Calculated properties

Ti(CH₃)Cl₂(ads) → TiCl₂(ads) + CH₃(ads) on C49-TiSi₂(021) (Si termination, a < c < b); rev-vdW-DF2; Ti–C distance in the transition state, breaking bond: 3.02 Å; imaginary frequency of the transition state (magnitude, rigid slab): 28 cm⁻¹; net Bader charge of the adsorbate at the transition state: -0.37 e; zero-point vibrational energy correction to the forward reaction barrier: -0.03 eV